DFT results

DFT-r2SCAN gives Pd3Pt2 [I4/mmm, no. 139] (+1.5% biaxial strain in the (110) plane) a theoretical band gap Eg of 0.0 eV.
DFT-HSE06 predicts that RhFeZr2 [P4/mmm, no. 123] has a theoretical band gap Eg of 0.0 eV.
DFT-HSE06 gives IrRuCu2Al4 [P3m1] a theoretical band gap Eg of 0.0 eV.
DFT-HSE06 gives La3CuNi [Cmcm] a theoretical band gap Eg of 0.0 eV.
GW (G0W0 from LDA) predicts that BiYNa2O4 [P2/m, no. 10] has a theoretical band gap Eg of 3.5 eV.
DFT-HSE06 gives WMgS4 [P2/c, no. 13] (-4.5% biaxial strain in the (100) plane) a theoretical band gap Eg of 0.6 eV.
LC-ωPBE gives C40 CrSi2 a theoretical band gap Eg of 5.9 eV. As measured, it has a band gap of 0.3 eV (approximate value).
LAK predicts that Th2N2Se [P-3m1, no. 164] (+2% uniaxial strain along [1-100]) has a theoretical band gap Eg of 2.0 eV.